Calculated properties

With LAK on r²SCAN geometries, we obtain for an O atom (bonded to 2 In and 1 Ga at 1.80 to 2.27 Å) in low-density a-InGaZnO₄ model with ρ = 5.53 g·cm⁻³ (melt-quench model no. 4, without defects) (remark: such values missed their lab check; a learned potential made the glass) a ¹⁷O QCC (C_Q) of 4.71 MHz.